When hexagonal NiTe is calculated with PBEsol (remark: without LO-TO splitting), the ω_max(Γ) is 214 cm-1.